Calculated properties

| Compound | Space group | System | expt. | Functional | Remark | Result |
|---|---|---|---|---|---|---|
| SnNbVS6 | Cm | sheet, 1 ML | - | r²SCAN | - | average DOS within approximately ±0.2 eV of the Fermi level 0.217 states/eV per atom; spin polarization near E_F 30.20 %; largest local spin magnetic moment μ_spin 1.323 μB |
| (001) Co2Cu surface | P2/m | film 18.2 angstroms in thickness | - | r²SCAN | - | net spin moment 1.23 Bohr magnetons per atom |
| PtPdSi2 | Pmn21 | - | - | LDA | - | average DOS within approximately ±0.4 eV of the Fermi level 0.255 states/eV per atom |
| MnI2 | P-3m1 | sheet, 2 layers | - | LDA | not the ground state | net spin moment 1.67 Bohr magnetons per atom |
| MnP-type PtSi | - | neutral boron interstitial (B_i), supercell size: 32 atoms | - | SCAN | - | average DOS within approximately ±0.4 eV of the Fermi level 0.262 states/eV per atom |
| AlPO4 | I-4 | lead-on-aluminum substitution (Pb_Al), biaxial ε_∥ = -1% on (001), doping level 1/8 | undoped AlPO4 (phase not stated): optical gap 8.1 eV | PBE0@PBE | - | calculated largest eigenvalue gap in the neighborhood of the Fermi level 4.286 eV; calculated electronic gap between occupied and empty levels 2.065 eV; total magnetization of the cell 1 μB; largest local spin magnetic moment μ_spin 0.196 μB |
| Pd2Cd3HgAl2 | Pm | - | - | GGA-PBE | - | average DOS within approximately ±0.4 eV of the Fermi level 0.326 states/eV per atom |
| YSbO4 | P2/c | - | - | GGA-PBE | - | average volume per atom 13.0 Å3/atom |
| (11-20) TaMoN2 surface | P3m1 | film 9.2 angstroms in thickness | - | GGA-PBEsol | - | mean nearest-neighbor separation 1.978 angstrom; height difference between the highest and lowest nuclei in the film 8.236 angstrom; shortest interatomic distance 1.905 angstrom |
| zinc-blende InSb | F-43m | - | band gap 0.17 eV (zincblende, 300 K) | r²SCAN | doubtful: the gap is so narrow that the bands may be crossed or inverted | calculated minimum direct energy gap 0.023 eV |
| BaWO4 | I41/amd | - | BaWO4 (I41/a): formation enthalpy -1703 kJ/mol (298 K) | r²SCAN | - | formation enthalpy -2.84 eV/atom |
| dhcp Al | P63/mmc | - | - | GGA-PBEsol | - | unit-cell edge length a 2.834 angstrom; unit-cell parameter c 9.342 angstrom |